crystal  symmetry  system  theory  remark  result
NbSn2S6  P-3m1  -  DFT-LDA  doubtful: it includes the strain energy of another functional's geometry  heat of formation -0.70 eV per atom
SrMg  Pm-3m  pressurized to 2 GPa  GGA-PBE  -  cell volume per atom 33.6 A^3/atom
ordered Hf0.25Ti0.75O2  P2/m  (100)-plane biaxial strain: -1.5%, cell clamped out of plane  GFN1-xTB (tight binding)  -  m_h* (harmonic average over directions) 0.890 mₑ; ΔE vs. the undeformed cell 4.639 meV atom⁻¹; ⟨σ_∥⟩ (tension positive) -5.198 GPa
HfZr2NbN4  R3m  -0.75% uniaxial deformation along [0001]  GGA-PBEsol  -  average lateral strain 0.239 %